Computed values

ZrSi$_2$ in Cmcm, orthorhombic, C49 structure, axes c < a < b, in tension along [010], other stresses relaxed
functional: r2SCAN meta-GGA
transverse strain (perpendicular to the load and to [100], at 15% tensile strain): -2.5 %
transverse strain (perpendicular to the load and to [100], at 17.5% tensile strain): -3.1 %
transverse strain (perpendicular to the load and to [100], at 20% tensile strain): -3.8 %
transverse strain (perpendicular to the load and to [100], at 22.5% tensile strain): -4.5 %

aluminum substituted for silicon at the (103)[010] symmetrical tilt grain boundary in C11b-structured WSi$_2$, one solute atom per 1.00 nm²
functional: DFT (PBEsol)
remark: not checked against measurements
segregation energy from a substitutional site in bulk WSi2 (negative if bound) (most stable site): -0.29 eV

bare, unpassivated ($\bar{1}$11) surface of the monoclinic polymorph of ZrO$_2$, C atom (bonded to 3 H and C; 1.9 Å above the adsorbate-free surface's top heavy atom; one of 2 alike) of intact adsorbed AlEt3, coverage 0.75 per nm²
functional: HSE06 ΔSCF on r2SCAN+rVV10 geometries
remark: not checked against measurements
core-level C 1s binding-energy shift (relative to C bonded to 3 H and C in gaseous AlEt3): -0.72 eV

hydroxylated α-cristobalite SiO$_2$(101) (single silanols, 4.9 OH/nm²), surface O atom (bonded to Si, and to Zr of the adsorbate; 0.4 Å below the adsorbate-free surface's top heavy atom) beside the adsorbed product of the step O-Zr(NMe2)3* + O → O-Zr(NMe2)2(NMeCH2)* + OH (earlier: Zr(NMe2)4 binds at O-H and loses NMe2 as HNMe2), coverage 0.61 per nm²
functional: r2SCAN ΔSCF on r2SCAN+rVV10 geometries
remark: its lab check passed, but had no case like this; the product may have lower forms
core-level O 1s binding energy (from the vacuum level of the adsorbate-free surface, calibrated to one measured line): 536.16 eV
core-level O 1s binding-energy shift (relative to the substrate's own line): -1.81 eV
initial-state part of the O 1s shift (relative to the substrate's own line): -1.05 eV
final-state (screening) part of the O 1s shift (relative to the substrate's own line): -0.76 eV

bare w-ZnO(10$\bar{1}$0), N atom (in C2H6N; bonded to 2 C, and to 2 Zn of the surface) of the adsorbed product of the step SiH(NMe2)3 → SiH(NMe2)2* + NMe2*, coverage 0.75 per nm²
functional: r2SCAN ΔSCF on r2SCAN+rVV10 geometries
remark: its lab check passed, but had no case like this; the product may have lower forms
core-level N 1s binding energy (from the vacuum level of the adsorbate-free surface, calibrated to one measured line): 402.88 eV

zinc-blende GaP in F-43m, Cd on Ga's site next to interstitial H, in its lowest form at each charge
functional: DD-r2SCAN
remark: the pair may not be bound; not checked against measurements
lowest principal value of the elastic dipole (positive if it expands the crystal) (charge -2, Fermi level at the valence band top): 5.7 eV
middle principal value of the elastic dipole (positive if it expands the crystal) (charge -2, Fermi level at the valence band top): 7.7 eV
highest principal value of the elastic dipole (positive if it expands the crystal) (charge -2, Fermi level at the valence band top): 8.0 eV

H interstitial defect in the vicinity of the orthorhombic Hf$_{0.5}$Zr$_{0.5}$O$_2$(100)/a-Al$_2$O$_3$ interface, 0.9 Å into the orthorhombic Hf0.5Zr0.5O2 from interface 2, bonded to 1 O at charge +1, bonded to 1 Al + 1 Hf + 1 Zr at charge -1
functional: r2SCAN meta-GGA
remark: one site in one model; a metastable level in HSE06; the H stays a proton, with its electrons on the stack's own atoms; the same calculation in HSE06 missed its lab check
transition level above valence band of orthorhombic Hf0.5Zr0.5O2 (+1/0): 4.20 eV
transition level above valence band of orthorhombic Hf0.5Zr0.5O2 (0/-1): 1.53 eV

regular Si-Si bond with added 2 H near the interface of SiO2 on relaxed Si0.5Ge0.5(001), 0.7 Å into the Si0.5Ge0.5 from interface 2
functional: HISS
remark: one site in one model; shallow levels aren't counted
stable charge across the gap of Si0.5Ge0.5: 0.00 e

MoCl$_2$ adsorbed on the Si-terminated Mo$_3$Si(110) surface precovered with 17.7 Si atoms/nm², 1.35 nm² cell
functional: rev-vdW-DF2
remark: this method missed its lab check on clean surfaces; the surface itself rearranges; an adsorbed state may be short-lived; the search may have missed a lower arrangement of the layer
formation energy (against Mo(s), HCl(g) and H2(g)): -2.10 eV
change in adsorption energy from the clean surface (positive if weaker): -0.03 eV

diamond (C), Mg-Be pair (MgC–BeC), in its lowest form at each charge
functional: DD-r2SCAN
transition level above valence band (-1/-2): 3.27 eV
pressure coefficient of the transition level's height above the valence band (-1/-2): 3 meV/GPa
pressure coefficient of the transition level's depth below the conduction band (-1/-2): 2 meV/GPa

bare Ir(111), ordered monolayer of the alkyne C6H10 (R-C≡CH → RCC* + ½ H2, R = butyl), 3.93 molecules per nm², 1 per cell
functional: BEEF-vdW on rev-vdW-DF2 geometries
remark: this kind of calculation missed its lab check; such changes were mostly too negative
change in work function on coating: -1.75 eV

ZrN in Fm$\bar{3}$m, cubic, vacancy-mediated migration of Y, on Zr's site, paired with a vacancy of Zr
functional: PBEsol on r2SCAN geometries
remark: not checked against measurements; activation energies built on it missed their lab check
migration barrier (in all three dimensions): 4.55 eV
top of the highest hop in which the guest moves (above the lowest guest-vacancy pair): 4.16 eV

H_i defect in amorphous In-Sn-Zn oxide, cation ratio In:Sn:Zn = 1:1:1, 150-atom sample no. 4
functional: HSE06 hybrid DFT
remark: a learned potential made the glass; the activation energy is too high, to judge by measurements on In-Ga-Zn oxides
long-range migration barrier from the deepest site (charge +1): 1.29 eV

indium gallium oxide (amorphous, 3 In per 1 Ga), O atom (of a hydroxyl; neighbours In at 2.29 Å (which has 6 O), In at 2.40 Å (6 O), In at 2.44 Å (6 O); H at 0.981 Å; 0.98 Å from the defect) at interstitial H (charge +1; as a hydroxyl; nearest metals In at 2.5 Å, In at 2.7 Å, In at 2.9 Å, In at 3.2 Å and In at 3.3 Å)
functional: r2SCAN meta-GGA
remark: not checked against measurements; a learned potential made the glass; without the cell's charged background, about 0.2 eV higher per unit of positive charge; with the core hole its sign may differ
initial-state O 1s binding-energy shift (relative to its element's mean in the defect-free film): 0.78 eV
initial-state O 1s binding-energy shift (relative to the same atom without the defect): 0.85 eV

HfO$_2$(001) (monoclinic, hydroxylated, 7.6 bridging OH/nm²), band of the Hf-O stretch of O bonded to three Hf (mixed with the antisymmetric Hf-O stretch of O bonded to three Hf; the lower in wavenumber of 2 such; one mode per cell) at the reacting site after the step O-H* + O-HfCl3* → (O)2HfCl2* + HCl (earlier: HfCl4 binds at O-H and loses Cl as HCl; one surface proton had also moved), 1.1 nm² cell
functional: r2SCAN+rVV10
remark: not checked against measurements; the product may have lower forms; less sure, as it couples to atoms that were held
infrared intensity (per cell, field normal to the surface): 0.1 km/mol

unsupported 6-cation-layer (001) slab cleaved from ferroelectric o-Hf$_{0.5}$Zr$_{0.5}$O$_2$ (Pca21), polar axis c, Hf and Zr in alternate planes, with 1 HCl taken up on each face per 26 Å² cell, faces named by its polarization as cut
functional: PBEsol on r2SCAN+rVV10 geometries
remark: not checked against measurements; the film left that phase as it relaxed, and what it became depends on the search; sensitive to the arrangement of H
vacuum level at the polarization's positive face minus that at its negative face: 0.40 eV

SiH$_2$INH$_2$ + NH$_3$ → SiH$_2$(NH$_2$)$_2$ + HI protolysis transition state in the gas phase, singlet path, step 2 of 2
functional: ωB97X-D3(BJ)
Si-I distance (bond that the reaction breaks): 3.98 Å
Si-I Mayer bond order (bond that the reaction breaks): 0.03
H-N distance (bond that the reaction breaks): 1.57 Å
H-N Mayer bond order (bond that the reaction breaks): 0.19
Si-N distance (bond that the reaction forms): 1.77 Å
Si-N Mayer bond order (bond that the reaction forms): 0.99

amorphous indium gallium zinc oxide with an atomic ratio of In:Ga:Zn = 1:2:1, O atom (bonded to 2 In and 2 Zn at 2.00 to 2.30 Å), defect-free, quenched sample 6
functional: LAK on r2SCAN geometries
remark: such values missed their lab check; a learned potential made the glass
quadrupole coupling C_Q of ¹⁷O: 1.59 MHz

β-Si$_3$N$_4$(0001) with 6.0 NH$_2$/nm² and 6.0 NH/nm², band of the Si-N stretch of NH2 bonded to Hf and Si (mixed with the motion of the slab's own bonds; 5 modes per cell) at the reacting site before the step N-HfCl3* + N2H4 → N-HfCl2(NHNH2)* + HCl (earlier: HfCl4 binds at N-H and loses Cl as HCl), 1.5 nm² cell
functional: rev-vdW-DF2
remark: not checked against measurements
infrared intensity (per cell, field normal to the surface): 130 km/mol

polar orthorhombic (Pca21) HfO2 with Sc on 3.12% of the cation sites and H on 1.56% of the anion sites, stress-free, one quasi-random Hf31ScO63H cell, uniform polarization reversal with the polar and spacer layers swapping roles
functional: r2SCAN meta-GGA
remark: not checked against measurements
energy of the reversed state relative to the start, with the dopants left in place: 9.1 meV per formula unit
spontaneous polarization (half the charge switched along c): 51.3 μC/cm²

Co(CO)$_4$ on Al/Co-terminated CoAl(110) with 3.3 preadsorbed C$_2$H$_5$ per nm², 0.91 nm² cell
functional: r2SCAN+rVV10//rev-vdW-DF2
remark: the same calculation in rev-vdW-DF2 missed its lab check on clean surfaces; it may split as it lands; the slab's lower magnetic state isn't used
adsorption energy (negative if bound): -4.33 eV

organosilicate glass (SiCOH) in porous form (methyl:Si = 2:3, cell formula Si$_{27}$C$_{18}$O$_{45}$H$_{54}$), reaction Si-O + CH3OH → Si-OCH3 + H-O of one molecule with one Si-O bond, at one 1.64 Å bond picked for a low transition state, with the attacked Si bonded to 3 O and 1 C, and the leaving O to 2 Si at an angle of 128° to the bond
functional: PBE0-D3(BJ) on r2SCAN+rVV10 geometries
remark: the glass is a bond-switching model
calculated gap of the cell at Γ (before the molecule comes): 7.82 eV
calculated gap of the cell at Γ (with the molecule beside it, before it reacts): 6.89 eV
calculated gap of the cell at Γ (at the transition state): 7.57 eV
calculated gap of the cell at Γ (in the product): 7.78 eV

Si vacancy with added 4 H near the interface of HfO2/SiO2 on Si0.75Ge0.25(001) strained to Si, 3.1 Å into the Si0.75Ge0.25 from interface 1, the upper (001) face of Si0.75Ge0.25 against SiO2
functional: HISS
remark: one site in one model; the defect moves or rebonds away from this site; not checked against measurements
binding energy (positive if bound) relative to 4 free H atoms (Fermi level at the CBM of Si0.75Ge0.25): 12.03 eV

amorphous InGaZnO$_4$ surface with 6.9 OH groups per nm², band of the symmetric Si-Cl stretch of Cl bonded to Si (mixed with the skeletal bend at Si bonded to Cl, two O and Si; one mode per cell) at the reacting site after the step O-H* + O-Si(SiCl3)Cl2* → (O)2Si(SiCl3)Cl* + HCl (earlier: Si2Cl6 binds at O-H and loses Cl as HCl; SiCl3 = trichlorosilyl), 1.2 nm² cell
functional: rev-vdW-DF2
remark: such values missed their lab check in r2SCAN+rVV10; one small patch, and a learned potential made the glass; the product may have lower forms; less sure, as it couples to atoms that were held
harmonic wavenumber: 410 cm-1

O_i defect in amorphous Ga-Zn oxide, cation ratio Ga:Zn = 5:1, at a site where it rests at charge 0 as a peroxide ion, with O bonded to Ga at 1.98 Å, Zn at 2.02 Å, and O bonded to Ga at 1.89 Å, Zn at 2.06 Å
functional: r2SCAN meta-GGA
remark: a learned potential made the glass; not checked against measurements, and a related check on crystals missed; a single hole may be bound too weakly; one site in one model
transition level below conduction band (-1/-2): 1.60 eV
transition level above valence band (-1/-2): 0.64 eV

H-occupied O vacancy in amorphous Ga-Zn oxide with Ga:Zn = 2:1, mean over sites
functional: HSE06 + transition-state theory with r2SCAN prefactors
remark: a learned potential made the glass; not checked against measurements
log10 of the lowest-barrier hop's rate per second (charge +1, H moves among the metals, at 100 °C): -12.1
log10 of the lowest-barrier hop's rate per second (charge +1, H moves among the metals, at 400 °C): -0.8

GaAs(100)-(2×2), ending in As-S pairs, recoil ejection of Ga from the surface, kick along the outward normal to the Ga atom, which has 3 Ga-As and 1 Ga-S bonds to the surface and lies 1.50 Å below the highest atom, 1.28 nm² cell at 0 K, one trajectory after a recoil of 9.38 eV
functional: r2SCAN molecular dynamics
greatest force pulling the Ga back: 3.89 eV/Å
rise of the Ga at the greatest force: 0.78 Å
angle of its flight from the normal (as the Ga comes clear): 34 degrees
kinetic energy of its lateral motion (as the Ga comes clear): 0.53 eV
kinetic energy of the slab (as the Ga comes clear): 0.70 eV
largest displacement in the slab (as the Ga comes clear): 1.71 Å

β-Ga$_2$O$_3$, Pb-for-Ga substitution (PbGa), on the Ga site with 6 O neighbours at a mean 2.00 Å, net spin 0 μB at charge +1 and 1 μB at charge 0
functional: DD-r2SCAN
remark: one charge is never the lowest (negative U); from an extrapolated curve; such barriers missed their lab check, and real ones can be far lower
classical capture barrier from the configuration-coordinate curves (electron capture at charge +1): 0.00 eV
Marcus capture barrier (electron capture at charge +1): 0.00 eV

Al(Me-amd)(CH$_3$)$_2$/RuAl(110) (Al/Ru termination), Me-amd: N,N'-dimethylacetamidinate
functional: rev-vdW-DF2
remark: this method missed its lab check; some starts fell apart, so it may be short-lived
adsorption energy (negative if bound): -2.09 eV
formation energy (against Al(s), CH4(g), NH3(g) and H2(g)): 2.50 eV

surface reaction cyclo[CH$_2$CH$_2$CH$_2$CHCH]* -> cyclo[CH$_2$CH$_2$CHCHCH]* + H* on mixed Ni–Si-terminated NiSi(010) (cell setting with b < a < c)
functional: harmonic transition-state theory on r2SCAN+rVV10//rev-vdW-DF2
remark: the same calculation in rev-vdW-DF2 missed its lab check on barriers; the saddle has no imaginary mode on a rigid slab; the barrier may be too low, as DFT didn't follow the whole path
log10 of the forward rate constant in s⁻¹ (200 °C): 0.5
log10 of the forward rate constant in s⁻¹ (300 °C): 2.5
log10 of the forward rate constant in s⁻¹ (400 °C): 3.9
log10 of the backward rate constant in s⁻¹ (300 °C, per site at unit coverages): 3.9
log10 of the reaction probability per collision from the gas (300 °C): 0.0

Si DB backed by three Si atoms near the Si(001)/HfSiO$_4$ interface, 0.6 Å into the Si from interface 1, the upper (001) face of Si against HfSiO4, total charge 0, reaction: Si• + HF → Si-F + H
functional: LC-ωPBE
remark: one path at one site in one model; not checked against measurements
reaction energy from separated reactants to separated products: 0.30 eV

COH on Al/Cu-terminated η2-CuAl(001) (axis setting b < c < a)
functional: r2SCAN+rVV10//rev-vdW-DF2
remark: the same calculation in rev-vdW-DF2 missed its lab check
formation energy (against CH4(g), H2O(g) and H2(g)): 2.83 eV